Computed values

ZnIn3AsTe4 in P1 by r2SCAN+rVV10 => nearest neighbours (Zn–As) 2.46 Å, nearest neighbours (In–As) 2.62 Å, nearest neighbours (Zn–Te) 2.65 Å, nearest neighbours (In–Te) 2.80 Å
BaLa2Ta2N6 in I4/mmm, No. 139 by r2SCAN meta-GGA => nearest neighbours (Ta–N) 1.89 Å, nearest neighbours (La–N) 2.50 Å, nearest neighbours (Ba–N) 2.89 Å
Nb4Co5As5 in I-4 by r2SCAN meta-GGA => nearest neighbours (Nb–Co) 2.38 Å, nearest neighbours (Co–As) 2.40 Å
BaGa2O3S in Imm2 by r2SCAN meta-GGA => nearest neighbours (Ga–O) 1.84 Å, nearest neighbours (Ga–S) 2.27 Å, nearest neighbours (Ba–O) 2.77 Å